DFT results

When a substitutional yttrium atom in Pt (space group I4/mmm) (1 in 36) is calculated with HSE, the energy of substitution is -4.3 eV. When a carbon substitutional on nitrogen in In₃La₉N₂ (space group P3̄m1) (1 in 4) is calculated with HSE, the energy of substitution is 2.3 eV. When a zirconium substitutional on iridium in rutile IrO₂ (1 in 8) is calculated with PET-OMat-S (machine-learned potential), the energy of substitution is -6.9 eV. We ran r2SCAN+rVV10 on a hydrogen substitutional on oxygen in delafossite AlAgO₂ (space group R3̄m) (1 in 14) and found that its energy of substitution is 5.1 eV. When a nitrogen substitutional on carbon in Al₂Ta₃C (space group P4₁32) (1 in 4) is calculated with WC (remark: doubtful: it includes the strain energy of another functional's geometry), the energy of substitution is -1.4 eV. When an arsenic substitutional on nitrogen (next to 1 Ta and 5 Zr) in TaZr₅N₆ (space group Pm) (1 in 12) is calculated with PET-OMat-S (machine-learned potential), the energy of substitution is 4.6 eV. We ran HSE on a cadmium substitutional on gallium (3-fold site) in Ga₂B₅N₆As (space group Cm) (1 in 6) (remark: doubtful) and found that its energy of substitution is 2.9 eV. When V substituting for Ge in MnCoGe (space group P63/mmc) (1 in 12) is calculated with r²SCAN (remark: doubtful: it includes the strain energy of another functional's geometry), the energy of substitution is 1.1 eV. When an iron substitutional on beryllium in BeTe (space group F4̄3m) (1 in 16) is calculated with r²SCAN (remark: doubtful: the run may have ended in a false, metastable or unconverged electronic or spin state), the energy of substitution is 1.6 eV. When a zinc substitutional on platinum in A15 PtNb₃ (1 in 8) is calculated with SevenNet-l3i5 (machine-learned potential), the energy of substitution is 1.5 eV. We ran GGA-PBEsol on a lanthanum substitutional on molybdenum in majindeite (Mo₃Mg₂O₈) (1 in 6) (remark: doubtful: the reference from which the result counts may be unsound) and found that its energy of substitution is 0.1 eV. We ran r²SCAN on a gold substitutional on aluminum in AlPd₂ (space group Pnma) (1 in 8) (remark: doubtful: it includes the strain energy of another functional's geometry) and found that its energy of substitution is 2.4 eV. We ran GGA-PBEsol on an iridium substitutional on indium in pyrochlore-type In₂Si₂O₇ (1 in 8) and found that its energy of substitution is 3.8 eV. When a selenium substitutional on boron (site 1 of 2) in beta-MoB₂ (1 in 16) is calculated with r²SCAN, the energy of substitution is 3.4 eV. We ran vdW-DF3-opt2 on an arsenic substitutional on bismuth in BiCa₄Te₂Br (space group I4/mmm) (1 in 5) (remark: doubtful: it includes the strain energy of another functional's geometry) and found that its energy of substitution is -0.9 eV. When a tin substitutional on aluminum in Al₂B₅N₇ (space group C2) (1 in 6) is calculated with r²SCAN, the energy of substitution is 8.6 eV.